Relaxed structures from a DFT study of the reaction O-H* + (O)2Ta(NMe2)3* → (O)3Ta(NMe2)2* + HNMe2 (later ligand exchange; following O-H* + Ta(NMe2)5 → O-Ta(NMe2)4* + HNMe2 and then O-H* + O-Ta(NMe2)4* → (O)2Ta(NMe2)3* + HNMe2; the grafted Ta is bonded to two O and one OH of the surface) on hydroxylated α-Al2O3(0001), with 15.3 bridging OH per nm²

They can include metastable forms, forms that only their symmetry keeps from distorting, and reference structures, such as a clean host or a free molecule. Many lattices were held, and may come from another functional. Learned potentials proposed many of the starting structures, and made any amorphous part.

A slab (49 Al, 6 C, 37 H, 3 N, 84 O and 1 Ta atoms), relaxed in r2SCAN+rVV10 with the first 35 atoms held:
180
Lattice="12.5758 0 0 -6.2879 10.891 0 0 0 25" pbc="T T F"
Al 0.001 0 6
Al 8.085 1.556 6
Al 3.594 3.112 6
Al -0.897 4.668 6
Al 7.187 6.224 6
Al 2.696 7.78 6
Al -1.796 9.335 6
O 11.002 0.59 6.137
O 1.299 1.069 6.137
O 3.871 1.453 6.137
O 6.511 2.146 6.137
O 9.383 2.625 6.137
O -0.621 3.009 6.137
O 2.019 3.702 6.137
O 4.892 4.181 6.137
O 7.464 4.565 6.137
O -2.472 5.258 6.137
O 0.401 5.737 6.137
O 2.972 6.121 6.137
O 5.612 6.814 6.137
O -4.091 7.293 6.137
O -1.519 7.677 6.137
O 1.121 8.369 6.137
O 3.994 8.848 6.137
O 6.565 9.233 6.137
O -3.37 9.925 6.137
O -0.498 10.404 6.137
O 2.074 10.788 6.137
Al 5.39 1.038 7.002
Al 0.899 2.594 7.002
Al 8.984 4.149 7.002
Al 4.492 5.705 7.002
Al 0.001 7.261 7.002
Al -4.49 8.817 7.002
Al 3.594 10.373 7.002
Al 2.695 0.515 7.279
Al 10.781 2.074 7.279
Al 6.29 3.634 7.276
Al 1.798 5.189 7.279
Al -2.696 6.741 7.279
Al 5.39 8.3 7.28
Al 0.899 9.853 7.277
O 4.278 0.063 8.281
O 6.785 0.559 8.28
O 9.594 0.935 8.279
O -0.212 1.624 8.279
O 2.3 2.118 8.285
O 5.109 2.486 8.275
O 7.867 3.178 8.277
O 10.383 3.667 8.275
O 0.623 4.042 8.282
O 3.377 4.73 8.281
O 5.887 5.224 8.278
O 8.699 5.595 8.275
O -1.109 6.286 8.277
O 1.403 6.783 8.277
O 4.205 7.154 8.276
O 6.968 7.847 8.274
O -3.092 8.336 8.27
O -0.281 8.709 8.28
O 2.472 9.408 8.278
O 4.988 9.901 8.272
O -4.771 10.269 8.273
Al 8.083 1.56 9.145
Al 3.605 3.11 9.138
Al -0.894 4.663 9.145
Al 7.186 6.23 9.165
Al 2.699 7.784 9.151
Al -1.799 9.324 9.151
Al -6.285 10.89 9.151
Al 5.39 1.026 9.6
Al 0.899 2.59 9.611
Al 8.983 4.156 9.603
Al 4.493 5.708 9.609
Al 0 7.256 9.606
Al -4.499 8.805 9.606
Al 3.59 10.385 9.608
O 7.455 4.793 10.445
O 8.297 7.176 10.444
O 3.795 8.753 10.439
O 6.56 9.472 10.439
O 8.347 0.135 10.47
O 11.181 0.494 10.464
O 1.116 0.964 10.463
O 3.874 1.657 10.461
O 6.678 2.045 10.466
O 9.19 2.525 10.46
O -0.611 3.235 10.464
O 2.212 3.596 10.495
O 4.695 4.065 10.47
O -2.277 5.136 10.455
O 0.235 5.632 10.46
O 2.98 6.321 10.474
O 5.793 6.7 10.459
O -1.525 7.884 10.456
O 1.311 8.243 10.469
O -3.184 9.794 10.458
O -0.69 10.289 10.47
Al 6.303 3.686 11.348
Al 2.696 0.478 11.378
Al 10.779 2.086 11.397
Al 1.815 5.19 11.395
Al -2.715 6.708 11.402
Al 5.4 8.317 11.373
Al 0.896 9.845 11.366
Al 12.55 0.025 11.726
Al 8.072 1.603 11.705
Al 3.556 3.083 11.689
Al -0.892 4.695 11.7
Al 2.701 7.815 11.724
Al -1.833 9.283 11.721
Al 7.167 6.224 11.766
O -0.261 8.87 12.545
O -4.77 10.418 12.55
O 6.861 0.505 12.607
O 9.584 1.121 12.58
O -0.429 1.549 12.629
O 2.471 1.933 12.58
O 5.107 2.738 12.647
O 7.657 3.13 12.553
O -2.031 3.585 12.59
O 0.648 4.244 12.582
O 8.714 5.803 12.598
O -1.29 6.208 12.602
H 4.474 6.506 12.606
O 1.656 6.621 12.645
H -0.564 6.852 12.609
O 4.241 7.442 12.574
O 6.789 7.797 12.552
O -2.973 8.181 12.581
H 7.558 8.39 12.584
O 2.249 9.351 12.605
O 5.111 9.801 12.562
H 3.019 9.947 12.65
O -2.23 10.796 12.646
H 4.911 0.357 12.661
H 0.322 2.165 12.663
H 8.877 4.85 12.686
O 6.021 5.125 12.661
H 5.594 1.919 12.835
O 3.333 4.517 12.806
H 7.225 0.197 13.444
H 2.845 1.68 13.428
H 0.7 4.663 13.445
H 2.127 6.377 13.449
H -2.745 7.814 13.439
H 5.368 9.429 13.41
H 9.759 1.392 13.482
H 7.273 3.196 13.463
H -1.689 3.341 13.454
H -0.064 8.99 13.474
H -4.604 10.633 13.469
Ta 4.818 4.441 14.097
H 1.788 3.277 14.29
H 6.714 6.848 14.695
H 5.517 1.491 15.048
N 6.399 3.403 14.995
H 5.509 8.087 14.999
H 7.668 5.084 15.112
H 7.3 1.497 15.169
N 4.786 6.121 15.161
C 2.119 3.227 15.322
C 5.853 7.091 15.312
H 3.24 7.538 15.296
N 3.523 3.558 15.429
C 6.376 2.033 15.456
H 8.439 3.556 15.521
C 7.5 4.128 15.611
H 1.913 2.212 15.706
H 2.786 5.881 15.783
C 3.586 6.624 15.806
H 1.499 3.907 15.937
H 6.156 7.157 16.369
H 6.315 1.967 16.554
H 7.334 4.314 16.686
C 3.916 3.433 16.824
H 3.781 6.887 16.857
H 4.946 3.755 16.979
H 3.81 2.399 17.186
H 3.269 4.06 17.459

A slab (49 Al, 6 C, 37 H, 3 N, 84 O and 1 Ta atoms), relaxed in r2SCAN+rVV10 with the first 35 atoms held:
180
Lattice="12.5758 0 0 -6.2879 10.891 0 0 0 25" pbc="T T F"
Al 0.001 0 6
Al 8.085 1.556 6
Al 3.594 3.112 6
Al -0.897 4.668 6
Al 7.187 6.224 6
Al 2.696 7.78 6
Al -1.796 9.335 6
O 11.002 0.59 6.137
O 1.299 1.069 6.137
O 3.871 1.453 6.137
O 6.511 2.146 6.137
O 9.383 2.625 6.137
O -0.621 3.009 6.137
O 2.019 3.702 6.137
O 4.892 4.181 6.137
O 7.464 4.565 6.137
O -2.472 5.258 6.137
O 0.401 5.737 6.137
O 2.972 6.121 6.137
O 5.612 6.814 6.137
O -4.091 7.293 6.137
O -1.519 7.677 6.137
O 1.121 8.369 6.137
O 3.994 8.848 6.137
O 6.565 9.233 6.137
O -3.37 9.925 6.137
O -0.498 10.404 6.137
O 2.074 10.788 6.137
Al 5.39 1.038 7.002
Al 0.899 2.594 7.002
Al 8.984 4.149 7.002
Al 4.492 5.705 7.002
Al 0.001 7.261 7.002
Al -4.49 8.817 7.002
Al 3.594 10.373 7.002
Al 2.694 0.515 7.279
Al 10.781 2.075 7.279
Al 6.29 3.634 7.275
Al 1.797 5.189 7.278
Al -2.695 6.741 7.28
Al 5.391 8.3 7.279
Al 0.898 9.852 7.277
O 4.277 0.063 8.282
O 6.785 0.558 8.28
O 9.594 0.934 8.28
O -0.213 1.623 8.28
O 2.3 2.115 8.283
O 5.107 2.485 8.274
O 7.867 3.178 8.279
O 10.384 3.668 8.275
O 0.622 4.041 8.28
O 3.379 4.731 8.276
O 5.888 5.226 8.276
O 8.7 5.596 8.277
O -1.109 6.286 8.279
O 1.402 6.784 8.275
O 4.207 7.155 8.275
O 6.967 7.848 8.277
O -3.094 8.336 8.272
O -0.283 8.71 8.28
O 2.473 9.408 8.278
O 4.989 9.9 8.274
O -4.772 10.268 8.276
Al 8.083 1.56 9.146
Al 3.602 3.11 9.134
Al -0.891 4.663 9.149
Al 2.698 7.783 9.148
Al 0.003 -0.001 9.154
Al 7.187 6.231 9.164
Al -1.8 9.324 9.151
Al 5.386 1.026 9.598
Al 0.9 2.591 9.61
Al 8.986 4.157 9.604
Al 4.491 5.708 9.602
Al 0.001 7.253 9.609
Al -4.5 8.807 9.609
Al 3.589 10.386 9.608
O 7.45 4.795 10.444
O 8.294 7.177 10.449
O 3.795 8.756 10.441
O 6.558 9.466 10.45
O 8.347 0.138 10.474
O 11.18 0.49 10.47
O 1.113 0.962 10.466
O 3.874 1.66 10.466
O 6.677 2.041 10.465
O 9.193 2.525 10.458
O -0.609 3.234 10.464
O 2.216 3.598 10.475
O 4.702 4.062 10.458
O -2.274 5.136 10.457
O 0.241 5.631 10.465
O 2.976 6.33 10.461
O 5.792 6.694 10.464
O -1.525 7.886 10.457
O 1.307 8.252 10.466
O -3.187 9.797 10.463
O -0.693 10.294 10.472
Al 6.303 3.675 11.335
Al 2.693 0.487 11.389
Al 10.782 2.087 11.396
Al 1.838 5.188 11.412
Al -2.712 6.708 11.401
Al 5.395 8.306 11.377
Al 0.891 9.853 11.364
Al 12.545 0.016 11.73
Al 8.073 1.615 11.71
Al 3.551 3.097 11.681
Al -0.879 4.697 11.706
Al 2.687 7.825 11.715
Al -1.839 9.286 11.722
Al 7.169 6.214 11.763
O 7.65 3.147 12.537
H 4.381 6.442 12.458
O -0.264 8.883 12.545
O 6.868 0.514 12.623
O 9.584 1.128 12.586
O -0.429 1.544 12.631
O 2.457 1.961 12.576
H 0.328 2.156 12.649
O 5.11 2.748 12.65
O -2.023 3.585 12.593
O 0.66 4.226 12.571
O 8.716 5.796 12.589
O -1.288 6.21 12.604
O 1.635 6.642 12.639
H -0.554 6.845 12.612
O 4.226 7.393 12.553
O 6.785 7.777 12.571
O -2.974 8.18 12.585
H 7.558 8.367 12.61
O 2.249 9.358 12.606
O 5.108 9.781 12.572
H 3.019 9.955 12.644
O -4.773 10.424 12.561
O -2.235 10.802 12.645
H 4.905 0.365 12.655
O 3.326 4.587 12.725
H 8.886 4.843 12.676
O 5.987 5.127 12.671
H 5.596 1.928 12.845
H 7.269 0.188 13.438
H 2.827 1.769 13.442
H 2.109 6.418 13.448
H -2.734 7.808 13.438
H 5.361 9.433 13.432
H 9.751 1.419 13.483
H -1.674 3.337 13.453
H 7.307 3.285 13.475
H 0.766 4.558 13.464
H -0.066 8.998 13.474
H -4.603 10.657 13.475
Ta 4.804 4.441 14.081
H 5.803 7.342 14.348
H 1.519 3.084 14.78
N 6.563 3.607 14.936
H 7.412 5.543 14.887
H 4.469 1.219 15.119
H 6.342 1.518 15.058
N 3.61 3.15 15.148
H 2.171 4.707 15.123
C 5.277 7.23 15.293
H 2.738 1.249 15.438
C 2.256 3.645 15.375
N 4.649 5.918 15.412
H 4.519 8.025 15.365
H 8.492 4.284 15.471
C 7.445 4.632 15.487
C 3.686 1.784 15.623
H 7.894 2.136 15.63
C 6.81 2.345 15.595
H 5.992 7.37 16.118
H 1.977 3.545 16.435
H 7.194 4.887 16.53
H 6.447 2.314 16.637
H 3.863 1.724 16.708
C 4.138 5.772 16.77
H 3.787 4.76 16.957
H 3.32 6.483 16.963
H 4.935 5.996 17.494

A slab (49 Al, 6 C, 37 H, 3 N, 84 O and 1 Ta atoms), relaxed in r2SCAN+rVV10 with the first 35 atoms held:
180
Lattice="12.5758 0 0 -6.2879 10.891 0 0 0 25" pbc="T T F"
Al 0.001 0 6
Al 8.085 1.556 6
Al 3.594 3.112 6
Al -0.897 4.668 6
Al 7.187 6.224 6
Al 2.696 7.78 6
Al -1.796 9.335 6
O 11.002 0.59 6.137
O 1.299 1.069 6.137
O 3.871 1.453 6.137
O 6.511 2.146 6.137
O 9.383 2.625 6.137
O -0.621 3.009 6.137
O 2.019 3.702 6.137
O 4.892 4.181 6.137
O 7.464 4.565 6.137
O -2.472 5.258 6.137
O 0.401 5.737 6.137
O 2.972 6.121 6.137
O 5.612 6.814 6.137
O -4.091 7.293 6.137
O -1.519 7.677 6.137
O 1.121 8.369 6.137
O 3.994 8.848 6.137
O 6.565 9.233 6.137
O -3.37 9.925 6.137
O -0.498 10.404 6.137
O 2.074 10.788 6.137
Al 5.39 1.038 7.002
Al 0.899 2.594 7.002
Al 8.984 4.149 7.002
Al 4.492 5.705 7.002
Al 0.001 7.261 7.002
Al -4.49 8.817 7.002
Al 3.594 10.373 7.002
Al 2.694 0.516 7.279
Al 10.779 2.075 7.28
Al 6.291 3.633 7.277
Al 1.797 5.189 7.279
Al -2.695 6.741 7.28
Al 5.39 8.3 7.28
Al 0.899 9.854 7.278
O 4.275 0.064 8.281
O 6.785 0.557 8.277
O 9.594 0.933 8.278
O -0.212 1.624 8.279
O 2.301 2.116 8.284
O 5.106 2.486 8.272
O 7.867 3.179 8.279
O 10.385 3.67 8.271
O 0.624 4.043 8.281
O 3.38 4.731 8.281
O 5.885 5.227 8.277
O 8.7 5.597 8.275
O -1.109 6.286 8.278
O 1.402 6.784 8.276
O 4.206 7.154 8.276
O 6.966 7.847 8.277
O -3.094 8.336 8.271
O -0.284 8.709 8.28
O 2.473 9.407 8.276
O 4.989 9.9 8.273
O -4.773 10.268 8.275
Al 3.606 3.11 9.134
Al -0.894 4.662 9.147
Al 2.699 7.785 9.147
Al 0.001 -0.001 9.152
Al 8.082 1.558 9.158
Al 7.188 6.229 9.159
Al -1.801 9.324 9.151
Al 5.389 1.024 9.596
Al 0.901 2.591 9.61
Al 8.982 4.154 9.605
Al 4.494 5.703 9.605
Al -0.002 7.258 9.608
Al -4.5 8.808 9.608
Al 3.583 10.391 9.609
O 9.202 2.523 10.444
O 7.444 4.806 10.438
O 8.292 7.181 10.449
O 3.794 8.758 10.44
O 6.559 9.468 10.449
O 8.349 0.142 10.475
O 11.184 0.49 10.467
O 1.116 0.964 10.464
O 3.878 1.661 10.467
O 6.671 2.034 10.453
O -0.606 3.235 10.463
O 2.219 3.601 10.481
O 4.711 4.063 10.481
O -2.274 5.134 10.456
O 0.236 5.633 10.465
O 2.976 6.329 10.463
O 5.787 6.7 10.469
O -1.529 7.882 10.458
O 1.306 8.256 10.464
O -3.189 9.796 10.462
O -0.696 10.29 10.468
Al 2.694 0.486 11.382
Al 10.776 2.084 11.392
Al 6.346 3.656 11.361
Al 1.82 5.196 11.394
Al -2.717 6.698 11.404
Al 5.392 8.316 11.375
Al 0.892 9.868 11.363
Al 12.547 0.021 11.728
Al 8.065 1.662 11.738
Al 3.561 3.094 11.675
Al -0.886 4.691 11.708
Al 2.681 7.833 11.712
Al -1.839 9.283 11.721
Al 7.168 6.226 11.75
H 4.389 6.454 12.412
O -0.266 8.877 12.543
H 4.906 0.375 12.643
O 6.861 0.506 12.622
O 9.584 1.123 12.584
O -0.425 1.544 12.631
O 2.465 1.964 12.58
O 7.623 3.147 12.553
O -2.018 3.576 12.591
O 0.662 4.228 12.574
H 8.799 4.806 12.641
O 8.702 5.776 12.578
O -1.295 6.203 12.611
O 1.627 6.646 12.632
H -0.565 6.843 12.615
O 4.22 7.395 12.552
O 6.781 7.781 12.578
O -2.977 8.174 12.587
H 7.553 8.372 12.614
O 2.248 9.361 12.61
O 5.11 9.785 12.571
H 3.01 9.97 12.645
O -4.771 10.426 12.559
O -2.232 10.806 12.637
H 0.327 2.16 12.651
O 5.097 2.77 12.688
O 3.309 4.598 12.737
O 5.969 5.161 12.692
H 5.635 1.983 12.888
H 7.275 0.179 13.429
H 2.864 1.731 13.422
H -1.668 3.322 13.449
H 2.092 6.426 13.446
H -2.728 7.806 13.439
H 5.364 9.444 13.432
H 9.741 1.447 13.473
H 0.76 4.576 13.462
H -0.072 9.012 13.47
H -4.606 10.665 13.472
H 7.213 3.475 13.848
Ta 4.762 4.497 14.041
H 5.735 7.392 14.349
H 7.464 5.74 14.742
H 1.657 3.009 14.842
N 6.755 3.751 14.85
H 4.694 1.231 14.996
H 6.6 1.683 15.191
N 3.753 3.113 15.162
H 2.266 4.628 15.247
H 2.962 1.157 15.301
C 5.217 7.268 15.296
H 8.601 4.594 15.447
C 7.539 4.871 15.394
N 4.64 5.931 15.425
H 4.428 8.032 15.364
C 3.882 1.721 15.532
C 2.392 3.559 15.451
C 6.928 2.584 15.711
H 7.99 2.456 15.964
H 5.928 7.439 16.118
H 7.19 5.132 16.4
H 2.142 3.407 16.513
H 4.053 1.591 16.613
H 6.362 2.677 16.644
C 4.179 5.756 16.797
H 3.89 4.727 16.993
H 3.329 6.42 17.016
H 4.983 6.024 17.496

A slab (49 Al, 4 C, 30 H, 2 N, 84 O and 1 Ta atoms), relaxed in r2SCAN+rVV10 with the first 35 atoms held:
170
Lattice="12.5758 0 0 -6.2879 10.891 0 0 0 25" pbc="T T F"
Al 0.001 0 6
Al 8.085 1.556 6
Al 3.594 3.112 6
Al -0.897 4.668 6
Al 7.187 6.224 6
Al 2.696 7.78 6
Al -1.796 9.335 6
O 11.002 0.59 6.137
O 1.299 1.069 6.137
O 3.871 1.453 6.137
O 6.511 2.146 6.137
O 9.383 2.625 6.137
O -0.621 3.009 6.137
O 2.019 3.702 6.137
O 4.892 4.181 6.137
O 7.464 4.565 6.137
O -2.472 5.258 6.137
O 0.401 5.737 6.137
O 2.972 6.121 6.137
O 5.612 6.814 6.137
O -4.091 7.293 6.137
O -1.519 7.677 6.137
O 1.121 8.369 6.137
O 3.994 8.848 6.137
O 6.565 9.233 6.137
O -3.37 9.925 6.137
O -0.498 10.404 6.137
O 2.074 10.788 6.137
Al 5.39 1.038 7.002
Al 0.899 2.594 7.002
Al 8.984 4.149 7.002
Al 4.492 5.705 7.002
Al 0.001 7.261 7.002
Al -4.49 8.817 7.002
Al 3.594 10.373 7.002
Al 2.696 0.518 7.28
Al 10.781 2.074 7.28
Al 6.288 3.632 7.277
Al 1.798 5.187 7.277
Al -2.694 6.742 7.277
Al 5.39 8.3 7.279
Al 0.899 9.853 7.279
O 4.278 0.064 8.281
O 6.787 0.558 8.283
O 9.596 0.933 8.283
O -0.213 1.621 8.28
O 2.3 2.115 8.284
O 5.107 2.485 8.279
O 7.867 3.177 8.278
O 10.38 3.666 8.274
O 0.621 4.039 8.277
O 3.376 4.735 8.277
O 5.886 5.229 8.272
O 8.699 5.597 8.272
O -1.111 6.288 8.273
O 1.401 6.783 8.274
O 4.204 7.158 8.274
O 6.97 7.85 8.271
O -3.092 8.339 8.272
O -0.282 8.712 8.277
O 2.481 9.406 8.285
O 4.988 9.896 8.282
O -4.772 10.269 8.278
Al 8.084 1.559 9.149
Al 3.598 3.114 9.149
Al -0.895 4.663 9.141
Al 7.185 6.231 9.144
Al 0.004 0 9.155
Al 2.695 7.778 9.151
Al -1.797 9.329 9.152
Al 5.389 1.033 9.605
Al 0.903 2.592 9.614
Al 8.979 4.155 9.603
Al 4.492 5.711 9.602
Al 0.001 7.257 9.604
Al -4.494 8.813 9.605
Al 3.592 10.377 9.614
O 4.693 4.067 10.447
O 7.447 4.788 10.437
O -2.277 5.135 10.449
O 0.228 5.622 10.441
O 5.793 6.724 10.443
O 8.299 7.181 10.44
O 1.313 8.262 10.448
O 8.353 0.133 10.476
O 11.182 0.485 10.472
O 1.116 0.964 10.472
O 3.874 1.655 10.471
O 6.687 2.044 10.476
O 9.188 2.527 10.47
O -0.617 3.228 10.457
O 2.218 3.585 10.485
O 2.983 6.338 10.468
O -1.523 7.889 10.452
O 3.806 8.738 10.479
O 6.565 9.467 10.453
O -3.185 9.8 10.465
O -0.691 10.295 10.473
Al 2.697 0.493 11.392
Al 10.781 2.084 11.396
Al 6.27 3.68 11.372
Al 1.805 5.187 11.387
Al -2.695 6.711 11.394
Al 5.409 8.311 11.379
Al 0.892 9.85 11.365
Al 12.553 0.024 11.731
Al 8.073 1.604 11.71
Al 3.593 3.083 11.718
Al -0.891 4.687 11.697
Al 7.201 6.228 11.706
Al 2.677 7.809 11.723
Al -1.838 9.29 11.724
O -0.265 8.893 12.539
O 6.885 0.507 12.626
O 9.586 1.121 12.585
O -0.432 1.545 12.632
O 2.481 1.963 12.622
O 5.136 2.766 12.641
O 7.674 3.157 12.574
O -2.035 3.583 12.59
O 0.643 4.211 12.557
O 5.984 5.165 12.551
O 8.725 5.8 12.566
O -1.281 6.206 12.594
O 1.567 6.657 12.569
H -0.519 6.81 12.591
O 6.769 7.757 12.588
O -2.972 8.178 12.582
H 7.53 8.363 12.649
O 2.25 9.344 12.614
O 5.125 9.778 12.578
O -4.771 10.425 12.563
H 4.902 0.353 12.707
H 0.315 2.17 12.667
O 3.257 4.603 12.66
H 8.894 4.85 12.67
O 4.227 7.379 12.674
H 3.019 9.941 12.65
O -2.24 10.798 12.657
H 5.54 1.899 12.76
H 7.269 0.164 13.441
H 2.888 1.685 13.447
H -2.722 7.807 13.433
H 5.396 9.448 13.439
H 9.771 1.399 13.482
H 7.289 3.187 13.453
H -1.688 3.347 13.454
H 0.745 4.544 13.451
H 1.926 6.464 13.479
H -0.048 8.945 13.469
H -4.605 10.656 13.478
Ta 4.462 5.747 13.583
H 7.359 6.387 14.444
H 1.983 4.112 14.885
N 2.826 6.032 14.895
H 7.564 4.872 15.333
H 0.833 5.422 15.308
N 5.571 5.622 15.285
C 7.011 5.829 15.308
H 3.486 7.992 15.282
C 1.878 5.068 15.408
C 2.83 7.232 15.715
H 1.818 7.667 15.779
H 7.295 6.385 16.215
H 2.021 4.873 16.484
C 5.165 5.016 16.537
H 4.097 4.811 16.555
H 5.695 4.063 16.707
H 3.169 7.033 16.744
H 5.409 5.667 17.392

A slab (49 Al, 4 C, 30 H, 2 N, 84 O and 1 Ta atoms), relaxed in r2SCAN+rVV10 with the first 35 atoms held:
170
Lattice="12.5758 0 0 -6.2879 10.891 0 0 0 25" pbc="T T F"
Al 0.001 0 6
Al 8.085 1.556 6
Al 3.594 3.112 6
Al -0.897 4.668 6
Al 7.187 6.224 6
Al 2.696 7.78 6
Al -1.796 9.335 6
O 11.002 0.59 6.137
O 1.299 1.069 6.137
O 3.871 1.453 6.137
O 6.511 2.146 6.137
O 9.383 2.625 6.137
O -0.621 3.009 6.137
O 2.019 3.702 6.137
O 4.892 4.181 6.137
O 7.464 4.565 6.137
O -2.472 5.258 6.137
O 0.401 5.737 6.137
O 2.972 6.121 6.137
O 5.612 6.814 6.137
O -4.091 7.293 6.137
O -1.519 7.677 6.137
O 1.121 8.369 6.137
O 3.994 8.848 6.137
O 6.565 9.233 6.137
O -3.37 9.925 6.137
O -0.498 10.404 6.137
O 2.074 10.788 6.137
Al 5.39 1.038 7.002
Al 0.899 2.594 7.002
Al 8.984 4.149 7.002
Al 4.492 5.705 7.002
Al 0.001 7.261 7.002
Al -4.49 8.817 7.002
Al 3.594 10.373 7.002
Al 2.695 0.517 7.281
Al 10.781 2.075 7.28
Al 6.289 3.633 7.277
Al 1.797 5.187 7.277
Al -2.695 6.742 7.279
Al 5.391 8.299 7.279
Al 0.898 9.853 7.278
O 4.277 0.065 8.28
O 6.787 0.559 8.28
O 9.597 0.932 8.28
O -0.213 1.621 8.281
O 2.299 2.116 8.284
O 5.106 2.486 8.278
O 7.868 3.178 8.276
O 10.382 3.667 8.275
O 0.621 4.039 8.279
O 3.375 4.734 8.276
O 5.886 5.228 8.274
O 8.7 5.598 8.274
O -1.112 6.287 8.275
O 1.4 6.781 8.273
O 4.204 7.157 8.273
O 6.971 7.849 8.273
O -3.093 8.338 8.273
O -0.283 8.712 8.276
O 2.481 9.406 8.282
O 4.99 9.896 8.281
O -4.772 10.269 8.278
Al 8.085 1.56 9.143
Al 3.597 3.116 9.147
Al -0.895 4.662 9.146
Al 2.694 7.778 9.147
Al 7.185 6.23 9.154
Al -1.798 9.329 9.151
Al -6.284 10.889 9.156
Al 5.388 1.034 9.602
Al 0.903 2.59 9.614
Al 8.98 4.156 9.604
Al 4.495 5.714 9.602
Al -0.002 7.257 9.603
Al -4.495 8.81 9.609
Al 3.594 10.375 9.611
O 7.45 4.792 10.439
O 0.226 5.621 10.444
O 5.796 6.723 10.445
O 1.312 8.261 10.441
O 8.353 0.134 10.468
O 11.183 0.483 10.471
O 1.115 0.962 10.472
O 3.871 1.654 10.467
O 6.688 2.046 10.468
O 9.195 2.524 10.461
O -0.612 3.229 10.464
O 2.216 3.586 10.49
O 4.688 4.07 10.451
O -2.278 5.134 10.457
O 2.98 6.333 10.465
O 8.3 7.182 10.451
O -1.522 7.889 10.454
O 3.808 8.737 10.471
O 6.565 9.463 10.457
O -3.185 9.8 10.465
O -0.692 10.297 10.469
Al 2.695 0.488 11.392
Al 10.783 2.083 11.393
Al 6.271 3.684 11.367
Al 1.798 5.19 11.382
Al -2.695 6.712 11.404
Al 5.408 8.303 11.384
Al 0.892 9.85 11.355
Al 12.551 0.018 11.731
Al 8.076 1.603 11.699
Al 3.591 3.074 11.712
Al -0.889 4.687 11.708
Al 7.206 6.231 11.73
Al 2.681 7.81 11.714
Al -1.836 9.29 11.724
O 7.686 3.161 12.538
O -0.262 8.896 12.539
O 6.885 0.512 12.62
O 9.587 1.117 12.577
O -0.432 1.541 12.633
O 2.476 1.959 12.616
O 5.137 2.757 12.621
O -2.03 3.578 12.596
O 0.649 4.216 12.576
O 5.984 5.173 12.557
O 8.73 5.8 12.589
O -1.278 6.209 12.597
O 1.567 6.657 12.56
H -0.518 6.815 12.595
O 6.764 7.756 12.609
O -2.97 8.18 12.584
O 2.253 9.355 12.587
O 5.122 9.776 12.582
H 3.02 9.955 12.618
O -4.772 10.422 12.565
H 4.897 0.358 12.711
H 5.554 1.893 12.731
H 0.318 2.161 12.67
O 3.244 4.583 12.689
H 8.906 4.849 12.667
O 4.227 7.368 12.651
H 7.526 8.36 12.669
O -2.241 10.797 12.657
H 7.269 0.173 13.435
H 7.39 3.232 13.447
H -2.73 7.811 13.438
H 5.407 9.44 13.436
H 9.778 1.382 13.477
H 2.87 1.696 13.452
H -1.672 3.333 13.453
H 0.774 4.554 13.466
H 1.927 6.505 13.479
H -0.055 8.977 13.469
H -4.605 10.657 13.478
Ta 4.441 5.729 13.577
H 6.078 3.324 14.689
H 3.156 8.521 14.731
N 2.934 6.441 14.885
H 7.395 4.471 15.128
N 5.407 5.212 15.289
H 1.574 8.005 15.33
C 6.37 4.131 15.366
H 2.489 4.443 15.385
C 2.656 7.782 15.358
C 2.336 5.457 15.77
H 1.249 5.623 15.872
H 6.39 3.712 16.383
C 5.578 6.108 16.416
H 6.596 6.53 16.441
H 4.876 6.94 16.364
H 2.975 7.922 16.404
H 2.764 5.492 16.784
H 5.422 5.583 17.372
